Computed values

r²SCAN-L run on YbAl2Ge2 (P-3m1), neutral Al interstitial, 30-atom cell (remark: doubtful) finished: DOS near EF (about ±0.4 eV) = 0.179 states/eV per atom
r2SCAN meta-GGA run on Ti₂Ga₃ (#83) finished: lattice parameter a = 6.239 Å, c-axis lattice parameter = 3.978 Å, volumetric mass density = 6.539 g cm⁻³, mean nearest-neighbor separation = 2.634 Å, shortest nearest-neighbor distance = 2.621 Å [measured: a = 6.284, c = 4.01 Å (Ti2Ga3 type (tP10), X-ray powder diffraction)]
PET-MAD-S 1.6 (machine-learned potential) run on Ta₂Ir₂AlSb (#122) finished: elastic constant C44 = 78.84 GPa, polycrystalline Poisson's ratio ν (Hill average) = 0.314, longitudinal wave velocity of the polycrystalline aggregate = 4.571 km s⁻¹, polycrystalline shear wave velocity = 2.383 km s⁻¹, θD from elastic constants = 297.3 K
MACE-MPA-0 (machine-learned potential) run on PdSi₃P₄ (#121), Ga at the Si position (Ga_Si) (site 1 of 2), 1 in every 12 substituted finished: substitutional energy = -0.50 eV
r2SCAN meta-GGA run on Si₅C₃ (#121), neutral C on the Si site (C_Si) (4-fold site), calculated in a cell of 32 atoms finished: average outward displacement of the defect's nearest neighbors = -0.234 Å, maximum change in position of a host atom = 0.236 Å
rVV10 run on MnTe2 (P-3m1), V substituting for Mn, 1 in 9 finished: DOS near EF (about ±0.4 eV) = 0.624 states/eV per atom, degree of spin polarisation around EF = 17.46 %, total magnetization of the cell = 26.05 Bohr magnetons, max. atomic spin moment ms = 3.309 Bohr magnetons
r2SCAN meta-GGA run on Pb2SeS (P4/nmm), Bi substituting for Pb (next to 1 S and 5 Se), 1 in 16 finished: lattice parameter a = 4.302 Å, c-axis lattice parameter = 12.10 Å, doped-site bond distance d_avg, averaged over the 6 nearest neighbours = 2.969 Å, change in average atomic volume = -0.471 %
HSE06 hybrid DFT run on SnGe₂Si₂ (#12), (100) face, H-capped slab of thickness 10.1 Å finished: computed band gap = 1.44 eV